Calculated properties

Within r2SCAN meta-GGA, MgNb15N20 (Cm) (no spin) is found to have a computed energy band gap of 0.00 eV.
Ga2BiP (I-42d) was studied in r2SCAN+rVV10, where its computed smallest direct gap equals 0.24 eV.